First-principles data

When atomic nitrogen adsorbed on the (111) surface of Cu [Fm-3m] (N in an hcp hollow at the {100}-microfaceted (A) step of unreconstructed (557), coordinated to 2 step-edge Cu and 1 terrace Cu, terrace width 12.4 Å, N spacing 7.6 Å along the step) is calculated with PBEsol (remark: not checked against measurements; on a coarse k-mesh; may be a saddle), the energy above the most favorable binding site at the step is 0.40 eV.
We ran PBEsol on atomic oxygen adsorbed on the (0001) surface of Ru [P63/mmc] (unreconstructed, with the B step (close-packed, with a triangular microfacet), on the vicinal (01-19) surface with terraces 10.5 Å wide on average, between A and B steps in turn, one O per 8.1 Å of step, with O at the step, bonded to 2 Ru of the step's edge and 1 Ru of the step's foot) (remark: not checked against measurements; on a coarse k-mesh; may be a saddle) and found that its energy above the most favorable binding site at the step is 0.64 eV.